{"compound": "2×1 reconstruction of the clean Ge(001) surface", "system": "reaction PH2C(CH3)3(g) → PHC(CH3)3* + H* (dissociative adsorption) at the two atoms of one dimer (bare Ge and bare Ge), periodic surface cell, 2.56 nm²", "method": "r2SCAN+rVV10", "P-Ge bond length of the newly formed bond in the product [Å]": 2.33, "H-Ge bond length of the newly formed bond in the product [Å]": 1.54}